Computed values

Within ensemble Monte Carlo (on r²SCAN's valleys corrected by HSE06), monoclinic Ga2Sr3P4 (#15) (bands: hse06, direction: slowest, kelvin: 600, field: 100, length: 50) (remark: with couplings borrowed from higher states) is found to have a drift velocity of electrons at 100 kV/cm and 600 K, in the slowest direction of 0.09 10⁷ cm/s, a mean energy of electrons at 100 kV/cm and 600 K, in the slowest direction of 0.139 eV, a mean velocity of electrons over their first 50 nm at 100 kV/cm and 600 K, in the slowest direction of 0.09 10⁷ cm/s and an electron mobility along the field by Monte Carlo at 600 K, in the slowest direction of 10 cm²/(V s).